1. V10RuPd4 (space group P42/mnm, tetragonal): DFT-PBE cell volume per atom 14 Å^3/atom